r2SCAN+rVV10 run on F-43m CdSe(110) on P63/mmc BN(0001) finished: work of separation (WoS) = 0.222 J/m2, shortest distance across the interface = 3.40 Å, interface dipole Δ = 0.225 eV
r2SCAN+rVV10 run on Fm-3m BaF2(110) on P-4m2 CdZnTe2(100) [zincblende (110)], fit 3 finished: work of separation (WoS) = 0.263 J/m2, shortest distance across the interface = 2.25 Å, interface dipole Δ = -1.43 eV
r2SCAN+rVV10 run on orthorhombic sodium tetrafluoroaluminate (010)/orthorhombic Bi2TeO6 (010) finished: work of separation (WoS) = 0.431 J/m2, shortest distance across the interface = 2.32 Å, interface dipole Δ = -1.01 eV
r2SCAN+rVV10 run on rock-salt potassium fluoride (100)/tetragonal hafnium oxide (001), lattice match 3 finished: work of separation (WoS) = 0.529 J/m2, shortest distance across the interface = 2.05 Å, interface dipole Δ = -1.56 eV